Q: What does AM05+U give for MnSe in R-3m, No. 166 ((0001) in-plane biaxial strain of -0.75%)?
A: The max. atomic spin moment ms is 4.460 μ_B.

Task: estimate the PET-OMat-S (machine-learned potential) result for Ni2HfCaC2 in P-4m2, No. 115 ((001) in-plane biaxial strain of -1%).
Answer: atomic volume 14.3 Å³/atom

Q: What does GGA-PBE give for MgPbSSe in Pmm2, No. 25?
A: The calculated energy gap is 0.39 eV.

Task: estimate the GGA-PBEsol result for SnRbCsI6 in P42/mmc, No. 131.
Answer: crystallographic density Dx 4.796 g/cm³, average distance from each atom to its closest neighbor 3.135 Å, a-axis length 8.169 Å and lattice constant c 11.40 Å

Task: estimate the PET-OMAD-S (machine-learned potential) result for In3Ga3As2Sb4 in Cm, No. 8.
Answer: K0 47 GPa

Q: What does GGA-PBEsol give for NiIrRuSi6 in I4mm, No. 107 (at a pressure of 4.5 GPa)?
A: The atomic volume is 14.0 Å³/atom.

Task: estimate the GGA-PBE result for IrRu3O8 in P2/m, No. 10 ([100]–[001] shear strain: +3%).
Answer: average distance from each atom to its closest neighbor 1.957 Å, d_min(Ir–first shell) 1.993 Å and maximum distance from Ir to its first-shell neighbors 1.999 Å

Task: estimate the PBE+D3(BJ) result for InS in Fm-3m, No. 225.
Answer: E_f -0.53 eV/atom
Experiment gives InS (Pnnm) a formation enthalpy of -140.6 kJ/mol, or -0.7286 eV/atom (298 K).